Within r²SCAN, a Ga atom (bonded to 4 O; 3.29 Å from the defect) at an O vacancy holding one H (charge +1; as H on metal; the missing O was bonded to 2 In and 1 Zn; nearest metals Zn at 1.9 Å, In at 2.1 Å, In at 2.3 Å, Ga at 3.2 Å and Ga at 3.3 Å) in a-InGaZnO4 model prepared by cooling at 270 K/ps (remark: such values missed their lab check; a learned potential made the glass) is found to have a NQCC C_Q for Ga-71 of 18.0 MHz and a quadrupole asymmetry parameter η of 0.78.
A Ga atom (bonded to 4 O at 1.84 to 1.95 Å) in amorphous oxide with a metal composition of In:Ga:Zn = 2:2:1 (quenched structure 7, no defects) was studied in LAK on r²SCAN geometries (remark: such values missed their lab check; a learned potential made the glass), where its NQCC C_Q for Ga-71 equals 18.1 MHz.
A Ga atom (bonded to 4 O at 1.82 to 1.89 Å) (the lower in coupling of 2 such) in amorphous Ga2O3 (quenched structure 3, no defects) was studied in r²SCAN (remark: such values missed their lab check; a learned potential made the glass), where its NQCC C_Q for Ga-71 equals -17.4 MHz and its quadrupole asymmetry parameter η equals 0.80.
A Ga atom (bonded to 4 O; 2.39 Å from the defect) at interstitial H (charge +1; as a hydroxyl; nearest metals Ga at 2.4 Å, Ga at 2.5 Å, Ga at 2.5 Å, Ga at 2.7 Å and In at 3.2 Å) in amorphous oxide with a metal composition of In:Ga:Zn = 1:3:2 was studied in LAK on r²SCAN geometries (remark: such values missed their lab check; a learned potential made the glass), where its NQCC C_Q for Ga-71 equals -17.6 MHz.
A Ga atom (bonded to 5 O at 1.87 to 2.32 Å) in amorphous In-Ga oxide (In:Ga = 2:1) (defect-free, quenched sample 2) was studied in r²SCAN (remark: such values missed their lab check; a learned potential made the glass), where its NQCC C_Q for Ga-71 equals 22.2 MHz and its quadrupole asymmetry parameter η equals 0.67.
Within HSE06 on r²SCAN geometries, a Ga atom (bonded to 4 O; 3.05 Å from the defect) at interstitial H (charge -1; as a hydroxyl; nearest metals Zn at 2.4 Å, Zn at 2.6 Å, Zn at 2.6 Å, Ga at 2.7 Å and In at 2.7 Å) in amorphous In-Ga-Zn oxide (In:Ga:Zn = 1:1:4) (remark: such values missed their lab check; a learned potential made the glass; the structure isn't a minimum in HSE06; it may ionize in a larger cell; metals trap two of the electrons, and in HSE06 such forms are almost never as stable as charge +1) is found to have a NQCC C_Q for Ga-71 of -16.7 MHz.
A Ga atom (bonded to 4 O; 2.64 Å from the defect) at interstitial H (charge -1; as a hydroxyl; nearest metals Ga at 2.3 Å, Zn at 2.5 Å, Zn at 2.5 Å, Zn at 2.5 Å and Ga at 2.6 Å) in amorphous oxide with a metal composition of In:Ga:Zn = 4:2:3 was studied in HSE06 on r²SCAN geometries (remark: such values missed their lab check; a learned potential made the glass; it may ionize in a larger cell; metals trap two of the electrons, and in HSE06 such forms are almost never as stable as charge +1; the sign means little, as η is near 1), where its NQCC C_Q for Ga-71 equals 20.2 MHz.
A Ga atom (bonded to 4 O at 1.80 to 1.90 Å) (the lower in coupling of 2 such) in amorphous ternary oxide containing gallium and zinc in a mole ratio of 1 to 2 (quenched structure 1, no defects) was studied in r²SCAN (remark: such values missed their lab check; a learned potential made the glass), where its NQCC C_Q for Ga-71 equals 15.1 MHz and its quadrupole asymmetry parameter η equals 0.50.
A Ga atom (bonded to 4 O; 2.87 Å from the defect) at an O vacancy holding two H (charge 0; as two H on metals; the missing O was bonded to 1 Ga and 3 Zn; nearest metals Ga at 1.9 Å, Zn at 2.0 Å, Zn at 2.0 Å, Zn at 2.3 Å and Ga at 3.4 Å) in amorphous oxide with a metal composition of In:Ga:Zn = 1:3:6 was studied in r²SCAN (remark: such values missed their lab check; a learned potential made the glass), where its NQCC C_Q for Ga-71 equals -10.4 MHz and its quadrupole asymmetry parameter η equals 0.80.
A Ga atom (bonded to 4 O; 3.30 Å from the defect) at an O vacancy holding one H (charge -1; as H on metal; the missing O was bonded to 2 In and 2 Ga; nearest metals Ga at 2.0 Å, In at 2.2 Å, In at 2.4 Å, Ga at 2.5 Å and Ga at 3.3 Å) in amorphous ternary oxide containing indium and gallium in a mole ratio of 3 to 1 was studied in HSE06 on r²SCAN geometries (remark: such values missed their lab check; a learned potential made the glass; it may ionize in a larger cell; metals trap two of the electrons, and in HSE06 such forms are almost never as stable as charge +1; includes a lasting rearrangement of the glass), where its NQCC C_Q for Ga-71 equals 8.7 MHz.
Within r²SCAN with semicore states, a Ga atom (bonded to 4 O at 1.80 to 1.86 Å) in amorphous ternary oxide containing gallium and zinc in a mole ratio of 1 to 5 (quenched structure 1, no defects) (remark: such values missed their lab check; a learned potential made the glass) is found to have a NQCC C_Q for Ga-71 of 19.2 MHz.
Within HSE06 on r²SCAN geometries, a Ga atom (bonded to 5 O; 3.82 Å from the defect) at interstitial H (charge -1; as H on metal; nearest metals Zn at 1.7 Å, Zn at 1.7 Å, Zn at 2.7 Å, In at 2.9 Å and Zn at 3.0 Å) in amorphous oxide with a metal composition of In:Ga:Zn = 1:1:2 (remark: such values missed their lab check; a learned potential made the glass; usually not the lowest form at this charge) is found to have a NQCC C_Q for Ga-71 of 9.2 MHz.
A Ga atom (bonded to 4 O; 3.01 Å from the defect) at an O vacancy holding one H (charge -1; as H on metal; the missing O was bonded to 2 Ga and 2 Zn; nearest metals Ga at 1.4 Å, Ga at 1.7 Å, Ga at 2.1 Å, Ga at 3.0 Å and Ga at 3.6 Å) in amorphous ternary oxide containing gallium and zinc in a mole ratio of 5 to 1 was studied in r²SCAN (remark: such values missed their lab check; a learned potential made the glass; metals trap two of the electrons, and in HSE06 such forms are almost never as stable as charge +1), where its NQCC C_Q for Ga-71 equals -11.7 MHz and its quadrupole asymmetry parameter η equals 0.62.
A Ga atom (bonded to 4 O; 3.96 Å from the defect) at an O vacancy holding one H (charge +1; as H on metal; the missing O was bonded to 1 Ga and 3 Zn; nearest metals Zn at 1.7 Å, Zn at 1.9 Å, Zn at 2.1 Å, Ga at 2.7 Å and In at 3.5 Å) in amorphous oxide with a metal composition of In:Ga:Zn = 1:2:1 was studied in r²SCAN (remark: such values missed their lab check; a learned potential made the glass), where its NQCC C_Q for Ga-71 equals 13.0 MHz and its quadrupole asymmetry parameter η equals 0.42.
Within LAK on r²SCAN geometries, a Ga atom (bonded to 4 O and 1 H; to 5 O without the defect; 1.70 Å from the defect) at an O vacancy holding one H (charge -1; as H on metal; the missing O was bonded to 2 In and 2 Ga; nearest metals Ga at 2.0 Å, In at 2.1 Å, In at 2.2 Å, Ga at 2.2 Å and In at 3.5 Å) in amorphous oxide with a metal composition of In:Ga:Zn = 3:2:1 (remark: such values missed their lab check; a learned potential made the glass; metals trap two of the electrons, and in HSE06 such forms are almost never as stable as charge +1) is found to have a NQCC C_Q for Ga-71 of -10.0 MHz.
Within HSE06 on r²SCAN geometries, a Ga atom (neighbours O at 1.86, 1.86, 1.90, 1.91 and 2.13 Å; nearest metal In at 2.99 Å; 3.01 Å from the defect) at an O vacancy (charge +2; the missing O was bonded to 1 In and 2 Ga; nearest metals Ga at 1.7 Å, Ga at 1.8 Å, In at 2.1 Å, Ga at 3.0 Å and Ga at 3.2 Å) in amorphous ternary oxide containing indium and gallium in a mole ratio of 1 to 1 (remark: such values missed their lab check; a learned potential made the glass) is found to have a NQCC C_Q for Ga-71 of 8.0 MHz and a quadrupole asymmetry parameter η of 0.81.